We ran LDA on a Mn-for-Ni substitution in HfNi2Si2 in I4/mmm (substituted fraction x = 1/10) and found that its average DOS within approximately ±0.4 eV of the Fermi level is 0.561 states/eV per atom. When a N-for-O substitution (next to 1 Mg, 2 Sn and 1 Zn) in ordered Mg0.5Zn1.5SnO4 in C2/m (substituted fraction x = 1/16) is calculated with HSE06 (remark: doubtful: it includes the strain energy of another functional's geometry), the ΔE_sub is 5.0 eV. We ran PBEsol on a neutral Rb vacancy defect in ordered RbMg0.5Cd0.5F3 in P4/mmm (40-atom simulation cell, with respect to the elemental phases) and found that its formation enthalpy is 6.1 eV. When a Pb-for-Zr substitution (next to 6 N) in HfZr3CN3 in P4mm (substituted fraction x = 1/12) is calculated with AM05 (remark: doubtful: it includes the strain energy of another functional's geometry), the ΔE_sub is 6.9 eV. We ran r²SCAN on neutral interstitial O in NaCaLuH6 in P-6 (54-atom simulation cell, with respect to the elemental phases) and found that its formation enthalpy is -3.7 eV. We ran HSEsol on Ru5PtAg4Cu4 in P-1 (remark: doubtful: it includes the strain energy of another functional's geometry) and found that its energy of mixing ΔE_mix (reference states: Pt3Ag2Cu2 and Ru3Ag2Cu2, both in space group C2/m) is 11.81 meV/atom. When neutral interstitial H in PdCu4In in F-43m (24-atom simulation cell, with respect to the elemental phases) is calculated with OFR2 (remark: doubtful: it includes the strain energy of another functional's geometry), the formation enthalpy is 0.3 eV. When Ni4Ag3In3 in P-3m1 is calculated with r²SCAN, the average DOS within approximately ±0.4 eV of the Fermi level is 0.552 states/eV per atom. We ran OFR2 on Li in Immm and found that its average DOS within approximately ±0.4 eV of the Fermi level is 0.460 states/eV per atom. When a neutral Se interstitial in CaCu2Sb2O4Se2 in I4/mmm (supercell of 44 atoms) is calculated with r²SCAN+D3(BJ), the maximum host-atom displacement is 1.154 angstrom. When NiPt5Al2 in I4/mmm is calculated with PBEsol, the magnetization M is 0.1 μB/atom. We ran r²SCAN+SOC on an Y-for-Ca substitution (8-fold site) in Ca2Ir2GaSi in P4mm (substituted fraction x = 1/8) (remark: doubtful: it includes the strain energy of another functional's geometry) and found that its ΔE_sub is -0.3 eV. When the (110) surface of NbRu5Al4 in P4/mmm (8.6 Å film) is calculated with HSE06 (remark: doubtful: it includes the strain energy of another functional's geometry), the surface formation energy is 2.6 J m⁻². We ran rVV10 on PdPtGe(100) surface in I-4m2 (9.9 Å thick layer) (remark: doubtful: it includes the strain energy of another functional's geometry) and found that its surface formation energy is 1.3 J m⁻². We ran PBEsol on Hf5Mn4Ru in P4/mmm and found that its E_f is -0.3 eV/atom. When ZnIn4Ga5 in P1 is calculated with r²SCAN (remark: doubtful), the average DOS within approximately ±0.4 eV of the Fermi level is 0.377 states/eV per atom.